YAl, (001) film, about 11 Å thick
functional: LDA
mean density of states in a window of roughly ±0.2 eV centred on E_F: 0.888 states/eV per atom

Heusler InMgNi2, (110) facet, 8.6-Å-thick slab
functional: PBEsol
vacuum work function: 4.30 eV